Computed values

DFT (r2SCAN) run on HfNi₂Si₂ (No. 139), 10 GPa (remark: without LO-TO splitting) finished: highest-frequency Γ mode without LO–TO splitting = 560 cm⁻¹
r2SCAN+rVV10 run on Br₃Co (No. 12) finished: average Co-site bond length (6 nearest neighbors) = 2.390 Å
DFT (r2SCAN) run on MoTa₄Ti (No. 12), +1.5% strain applied along the [100] axis (remark: without LO-TO splitting) finished: highest-frequency Γ mode without LO–TO splitting = 242 cm⁻¹
HSE06+D3(BJ) run on ordered InSe₀.₅S₀.₅ (No. 8), +1% strain applied along the [010] axis finished: calculated bandgap = 1.8 eV
DFT (PBEsol) run on Ba₃OS₄Sn (No. 160) finished: elastic stiffness constant C13 = 26.87 GPa, elastic stiffness constant C33 = 41.73 GPa, elastic stiffness constant C44 = 14.68 GPa, VRH Poisson's ratio = 0.360, longitudinal sound speed in the polycrystalline material = 3.652 km/s, transverse sound velocity vt of the polycrystalline aggregate = 1.707 km/s
hybrid DFT (HSE06) run on Cs₂Li₂O₄Sn (No. 12) finished: calculated smallest direct gap = 4.493 eV, harmonic mean of the directional hole effective masses = 1.768 m0
DFT (PBEsol) run on As₂InP₂Sb₃ (No. 8) finished: average Sb-site bond length (4 nearest neighbors) = 2.757 Å
DFT (PBEsol) run on Ta2W2Cu (I4/mmm) finished: calculated bandgap = 0.0 eV